Simulation summary

According to GGA-PBEsol, the (100) surface plane of θ-Al2O3 (slab thickness = 22.9 Å) has a surface energy of 0.76 J/m2. Measurements on Al2O3 (phase not stated) find a mean surface energy of 0.905 J/m² (polycrystal).
At the PET-OMat-S (machine-learned potential) level, a two-dimensional crystal of PdNb2Se5S shows an energy of formation of -0.73 eV/atom.
At the GGA-PBE level, the (11-20) surface plane of AuInTe2 (space group P3m1, No. 156) (slab thickness = 9.3 Å) shows an ionization energy of 5.06 eV.
At the GGA-PBE level, the (110) surface plane of cubic SrF2 (space group Fm-3m, No. 225) (slab thickness = 10.4 Å) shows a mean distance to the nearest neighbour of 2.474 Å, a distance between the film's outermost nuclei of 8.232 Å and a shortest distance between two atoms of 2.420 Å.
According to GGA-PBEsol, Ga2Al2Se3S3 (space group Cm) has a calculated band gap of 0.82 eV.
At the MACE-MPA-0 (machine-learned potential) level, the (11-20) surface plane of CuInO2 (space group P3m1, No. 156) (slab thickness = 7.0 Å) shows a surface energy of 0.54 J/m2.
According to rev-vdW-DF2, a (001)-oriented slab of NiSi (~8 Å thick, outermost Si replaced by Al) has a density of states within about 0.2 eV of the Fermi level of 0.414 states/eV per atom.
At the PET-OMAD-S (machine-learned potential) level, the (110) surface plane of rock-salt SrTe (slab thickness = 11.7 Å) shows a surface energy of 0.62 J/m2.